Crystal  Space group  Case  Theory  Result
Ag4TeS7  P1  +1.2% biaxial strain in the (001) plane  DFT (r2SCAN)  cell length a 6.577 Å; unit cell dimension b 6.676 Å; unit-cell parameter c 7.848 Å; mass density 4.731 g/cm3; mean nearest-neighbour (NN) spacing 2.321 Å; smallest first-neighbour distance of tellurium 2.344 Å
Li2InAlSeS3  P1  -0.8% biaxial strain in the (001) plane  hybrid DFT (HSE06)  cell length a 5.635 Å; unit cell dimension b 5.692 Å; unit-cell parameter c 6.749 Å; mass density 3.132 g/cm3; mean nearest-neighbour (NN) spacing 2.345 Å; smallest first-neighbour distance of lithium 2.419 Å